Computed values

B₂Nb₄OSn in #187 was studied in GGA-PBEsol, where its E_form equals -0.8 eV per atom.
Within r²SCAN, LuSc3N4 in P-43m is found to have a lowest zone-centre optic mode frequency (negative when imaginary) of 179.8 cm⁻¹, an orientation-averaged phonon thermal conductivity at room temperature of 37.58 W/(m K) and a lattice thermal conductivity (κ_xx + κ_yy + κ_zz)/3 at room temperature with one isotope per element of 37.60 W/(m K).
Pb₂Se₃TeZn₂ in #6 was studied in r²SCAN, where its average Pb-site bond length (4 nearest neighbors) equals 3.040 Å.
Within SG4, GeSi₃W₂ in #5 (remark: doubtful: it includes the strain energy of another functional's geometry) is found to have an E_form of -0.3 eV per atom.